Computed values

* W₇Nb (space group P4/mmm, no. 123), Hf_Nb center, site fraction 1/4: r²SCAN substitution energy E_sub 0.29 eV
* Ta (space group Im-3m), Hf substituting for Ta, 1 in 32: GGA-PBEsol substitution energy E_sub 0.38 eV
* Mo₃Te₄ (space group R3̄, no. 148), Hf_Mo center, site fraction 1/12: r2SCAN+rVV10+SOC (remark: doubtful: it includes the strain energy of another functional's geometry) substitution energy E_sub -0.60 eV
* SnZnCu₂S₄ (space group I4̄, no. 82), I_S center, site fraction 1/16: r²SCAN substitution energy E_sub 1.44 eV
* In₃Se₄ (space group R3̄m, no. 166), Ir_In center (6-fold site), site fraction 1/12: rev-vdW-DF2 (remark: doubtful: it includes the strain energy of another functional's geometry) substitution energy E_sub 1.26 eV
* post-perovskite MgSiO₃, Pd_Mg center, site fraction 1/12: SevenNet-0+D3(BJ) (machine-learned potential) substitution energy E_sub 6.55 eV
* CuAu₄ (space group I4/mmm, no. 139), Pt_Au center (next to 8 Au and 4 Cu), site fraction 1/20: PET-OMAD-S (machine-learned potential) substitution energy E_sub -0.07 eV
* infinite-layer CuSrO₂ (space group P4/mmm, no. 123), Sc_Sr center, site fraction 1/8: optB88-vdW (remark: doubtful: it includes the strain energy of another functional's geometry) substitution energy E_sub -1.51 eV
* BiInAu (space group C2/m, no. 12), Sn_Bi center, site fraction 1/8: r2SCAN+SOC (remark: doubtful: it includes the strain energy of another functional's geometry) substitution energy E_sub -0.01 eV
* ordered Mg₀.₆₂₅Zn₀.₃₇₅ (space group P6₃/mcm, no. 193), Ni_Zn center, site fraction 1/12: r²SCAN substitution energy E_sub -0.05 eV
* ordered In₀.₂Ga₀.₈P₀.₈As₀.₂ (space group Imm2, no. 44), Ge_Ga center (site 3 of 4), site fraction 1/12: PET-OMat-S (machine-learned potential) substitution energy E_sub 1.05 eV
* Au₄YCa₃ (space group Im3̄m, no. 229), Mg_Ca center, site fraction 1/12: GGA-PBEsol substitution energy E_sub 0.54 eV
* Ta2Co (space group I4/mcm), Si substituting for Co, 1 in 8: r2SCAN+rVV10 substitution energy E_sub -1.26 eV
* Heusler AlNi₂Hf, Zr_Hf center, site fraction 1/8: SevenNet-0 (machine-learned potential) substitution energy E_sub 0.18 eV
* Ta₅CN₄ (space group P6̄m2, no. 187), B_N center (site 2 of 2), site fraction 1/16: r²SCAN substitution energy E_sub 3.39 eV
* NbS3-I (space group P-1), Ti substituting for Nb (site 2 of 2), 1 in 8: r2SCAN+D3(BJ)+SOC (remark: doubtful: it includes the strain energy of another functional's geometry) substitution energy E_sub -0.55 eV
* AgHg2GaTe4 (space group I-42m), Cu substituting for Hg, 1 in 8: SevenNet-l3i5 (machine-learned potential) substitution energy E_sub 0.17 eV
* In₅Ag (space group I4/mcm, no. 140), Sn_In center (9-fold site), site fraction 1/20: HSE (remark: doubtful) substitution energy E_sub 0.28 eV
* hexagonal SnNi₃, Co_Sn center, site fraction 1/6: HSE (remark: doubtful: it includes the strain energy of another functional's geometry) substitution energy E_sub -0.30 eV
* rutile VO₂ (space group P4₂/mnm, no. 136), Rh_V center, site fraction 1/8: r2SCAN-L (remark: doubtful: it includes the strain energy of another functional's geometry) substitution energy E_sub 4.43 eV
* BaO (space group P42/mnm), La substituting for Ba, 1 in 16: PET-OMat-S (machine-learned potential) substitution energy E_sub -1.83 eV
* β-ZrSi, Pb_Si center, site fraction 1/12: HSE substitution energy E_sub 2.69 eV
* Al₂Co₂RhIrMn₂ (space group P4̄m2, no. 115), In_Ir center, site fraction 1/4: GGA-PBEsol substitution energy E_sub 2.39 eV
* zeta′-SnAu₅, Ni_Sn center, site fraction 1/4: PET-OMat-S (machine-learned potential) substitution energy E_sub 0.75 eV
* MnSr₂S₂F₂ (space group P4̄m2, no. 115), Cr_Mn center, site fraction 1/4: HSE (remark: doubtful: it includes the strain energy of another functional's geometry) substitution energy E_sub 1.05 eV
* ZnCo₃Y₂Ge₄ (space group C222, no. 21), Lu_Y center, site fraction 1/6: GGA-PBEsol substitution energy E_sub 0.35 eV
* Sb4S2SeTe3 (space group P1), Br substituting for Se, 1 in 4: rVV10 (remark: doubtful) substitution energy E_sub -0.54 eV
* NbRuO₄ (space group P4̄2₁m, no. 113), F_O center (next to 1 Nb and 2 Ru), site fraction 1/16: MS1 (remark: doubtful: it includes the strain energy of another functional's geometry) substitution energy E_sub -0.07 eV
* SnHf₃Se₆Te₂, Br_Te center (next to 3 Hf) in a sheet, site fraction 1/6: r2SCAN+rVV10 (remark: doubtful: it includes the strain energy of another functional's geometry) substitution energy E_sub -1.50 eV
* ZrIBr₂ (space group Amm2, no. 38), Te_Br center (site 1 of 3), site fraction 1/16: LDA (remark: doubtful: it includes the strain energy of another functional's geometry) substitution energy E_sub 1.08 eV
* NbTi₃N (space group R3̄m, no. 166), vanadium-on-Nb substitution, site fraction 1/7: LDA (remark: doubtful: it includes the strain energy of another functional's geometry) substitution energy E_sub 0.25 eV
* A15 Nb₃Si (space group Pm3̄n, no. 223), Sb_Nb center, site fraction 1/24: BEEF-vdW (remark: doubtful: it includes the strain energy of another functional's geometry) substitution energy E_sub 0.60 eV